Compound	Symmetry	Case	Functional	Remark	Result	measured
xifengite (Fe5Si3)	-	-	DFT (PBEsol)	-	density of states within about 0.4 eV of the Fermi level 0.912 states/eV per atom; spin polarisation near the Fermi level -31.26 %; largest spin moment on one atom 1.699 μB	ordered moment 1.05 μB (D8_8 (Mn5Si3 type), for Fe, 0 K, 4d site)
S1 Sc3 Se2	Immm	(0 0 1) surface, 22.8 Å film	hybrid DFT (HSE06)	-	work function 3.0 eV	-
Au1 Cu8 Ni2	C2/m	-	DFT (PBEsol)	-	volume 12 Å³/atom	-
rock-salt tin(II) selenide	-	(1 1 0) surface, 14.7 Å film	PBEsol+SOC	-	work function 4.2 eV	SnSe (Pnma): work function 3.9 eV
Ni3C	R-3c	Ta substituting for Ni, 4.17% Ta	BLYP	-	density of states within about 0.4 eV of the Fermi level 0.586 states/eV per atom	-
Ir2 Rh1 Te6	C2/m	-	hybrid DFT (HSE06)	-	formation energy -0.5 eV/atom	-
Al1 Li1 Si1	F-43m	-	hybrid DFT (HSE06)	-	theoretical widest gap near the Fermi level 0.482 eV; theoretical gap between filled and empty levels 0.482 eV	-
MgSc2CSb	P4/mmm	neutral C interstitial, 30-atom cell	DFT (r2SCAN)	-	largest shift of a host atom 0.188 Å	-
Br1 C2 Cs1 N2 Ni1	I4/mmm	neutral nickel antisite on the bromine site, 28-atom cell	r²SCAN+rVV10	-	net spin moment of the cell 5 μB; largest spin moment on one atom 1.619 μB	-
Au1 Pt1 Ti1	-	(001) thin film, about 8 Å thick (on the ordered crystal's own axes), with Zn for the outermost Au	PBEsol+DMFT	-	largest lasting moment of a d shell in the paramagnet 0.170 μB; largest instantaneous moment of a d shell 1.651 μB; mass enhancement of the quasiparticles 1.169	-
CdZn4SeTe4	R3m	-	DFT (r2SCAN)	-	volume 29 Å³/atom	-
Hf1 Sc1 Te4	P2/m	zirconium incorporated on the hafnium sublattice, 1 in 4	MACE-MPA-0 (machine-learned potential)	doubtful: it includes the strain energy of another functional's geometry	substitution energy -0.1 eV	-